1. InGaPAs (#115): DFT-LDA CBM effective mass 0.03 m₀